DFT results

Calculations on the reaction O-HfCl3* + H2Se → O-HfCl2(SeH)* + HCl (co-reactant's ligand exchange; following O-H* + HfCl4 → O-HfCl3* + HCl; the grafted Hf is bonded to one O and one OH of the surface) on OH-terminated α-cristobalite SiO2(101), 4.9 single SiOH/nm² (slab model with a 1.63 nm² lateral cell) with rev-vdW-DF2//r2SCAN+rVV10 (remark: not checked against measurements) yield a reactant adsorption energy (negative if bound) of -0.44 eV, an energy of the separated products relative to the separated reactants of 0.59 eV, an energy change from the separated reactants to the separated products, at the energetically preferred site found of 0.52 eV, an E_rxn with the gaseous product still adsorbed, relative to the separated reactants of 0.27 eV and an energy of desorption of the gaseous product of 0.32 eV.